DFT results

Crystal	Symmetry	Functional	Remark	Result
Na2AuCuSe2	C2/m	PBEsol	-	formation energy from the elements -0.51 eV/atom
tetragonal Ni3Au4	I4/mmm	r²SCAN	doubtful: it includes the strain energy of another functional's geometry	formation energy from the elements 0.08 eV/atom
PbAg2GeO4	I222	PBEsol	-	formation energy from the elements -0.95 eV/atom
monoclinic Cd2MgWO6	P21/c	HSE06	-	strong-absorption onset (α = 10 μm⁻¹) 4.418 eV; optical reflectance for 589 nm light 14.94 %; 589 nm refractive index 2.260; extinction coefficient k at 589 nm 0.000; 193 nm refractive index 1.536; extinction coefficient k at 193 nm 1.158